formula, system, functional, remark, result
a-HfO₂ on a-InGaZn₄O₇, "O vacancy with added H (charge +3; 5.1 Å into the amorphous HfO2 from the interface; nearest its centre are H at 0.0 Å, O at 1.0 Å and O at 2.3 Å) in a stack", PBEsol on HSE06 geometries, atoms' shifts narrowly missed their lab check; one small model of the interface; includes a wider rearrangement of the stack; atoms move off their sites; the passivant doesn't stay bonded at the defect; the defect has rebonded away from its first site, initial-state contribution to the defect-induced O 1s binding-energy shift of an atom 2.7 Å from the defect's center 0.57 eV; initial-state contribution to the defect-induced O 1s binding-energy shift of an atom 2.8 Å from the defect's center 0.69 eV; initial-state contribution to the defect-induced O 1s binding-energy shift of an atom 3.1 Å from the defect's center 0.74 eV; initial-state contribution to the defect-induced Hf 4f binding-energy shift of an atom 3.1 Å from the defect's center 0.21 eV; mean initial-state Hf 4f core-level shift (CLS) in binding energy due to the defect for 2 atoms at 3.3 Å from its centre 0.32 eV; initial-state contribution to the defect-induced O 1s binding-energy shift of an atom 3.5 Å from the defect's center 0.19 eV
SiH2CH3 adsorbed on Si-terminated MnP-type RhSi(011) (axes b < a < c) precovered with 20.2 Rh per nm², 1.58 nm² cell, r²SCAN+rVV10//rev-vdW-DF2, the same calculation in rev-vdW-DF2 missed its lab check on clean surfaces, "ΔE_f (vs. CH₄(g), SiH₄(g), H₂(g)) -2.88 eV; shift in adsorption energy vs. the clean surface (positive if weaker) -1.74 eV"